Calculated properties

When Ir2ThZn3 in P6/mmm is calculated with DFT (r2SCAN), the magnetization M is 0.00 μ_B/atom. When BaHInPb in R3m is calculated with r²SCAN+rVV10, the magnetization M is 0.00 μ_B/atom. When Al2Mg2Se5 in P-3m1 is calculated with rev-vdW-DF2, the magnetization M is 0.00 μ_B/atom. We ran r²SCAN+rVV10 on S4SiTi in C2/m and found that its magnetization M is 0.00 μ_B/atom. We ran r²SCAN+rVV10 on S2SbTl in R-3m and found that its magnetization M is 0.00 μ_B/atom. When Ba3O5Sc2Te in P4/mmm is calculated with DFT (r2SCAN), the magnetization M is 0.00 μ_B/atom. When Li2ThN2 in P-3 is calculated with DFT (r2SCAN), the magnetization M is 0.00 μ_B/atom. When CsFI in I4/mmm is calculated with DFT (r2SCAN), the magnetization M is 0.00 μ_B/atom. When Ba2As in P-3m1 is calculated with DFT (r2SCAN), the magnetization M is 0.00 μ_B/atom. When O7SiTiY2 in Cm is calculated with DFT (r2SCAN), the magnetization M is 0.00 μ_B/atom. When H3KO4Te in P2_1 is calculated with r²SCAN+rVV10, the magnetization M is 0.00 μ_B/atom. When As2Cu3K2Na in R-3m is calculated with DFT (r2SCAN), the magnetization M is 0.00 μ_B/atom. We ran DFT (r2SCAN) on BaPb3S4 in R-3m and found that its magnetization M is 0.00 μ_B/atom. When GeSe2Tl2 in R-3m is calculated with r²SCAN+rVV10, the magnetization M is 0.00 μ_B/atom. When Li2ZnMo2N4 in P-3m1 is calculated with DFT (r2SCAN), the magnetization M is 0.00 μ_B/atom. We ran DFT (r2SCAN) on NaPF6 in Fm-3m and found that its magnetization M is 0.00 μ_B/atom. When Cs2I4KRb in P4/mmm is calculated with r²SCAN+rVV10, the magnetization M is 0.00 μ_B/atom. When Ge4Li2Sb3 in R-3m is calculated with DFT-PBEsol, the magnetization M is 0.00 μ_B/atom. We ran r²SCAN+rVV10 on Cl2SnZr in P-3m1 and found that its magnetization M is 0.00 μ_B/atom. We ran DFT (r2SCAN) on AcSbSe in P4/nmm and found that its magnetization M is 0.00 μ_B/atom. When BiPdNbO5 in Pm is calculated with r²SCAN+rVV10, the magnetization M is 0.00 μ_B/atom. When IrNaS2 in P6_3/mmc is calculated with DFT (r2SCAN), the magnetization M is 0.00 μ_B/atom. When CrRb2Se2 in Immm is calculated with r²SCAN+rVV10, the magnetization M is 0.00 μ_B/atom. When CdF3Na in Pnma is calculated with DFT (r2SCAN), the magnetization M is 0.00 μ_B/atom.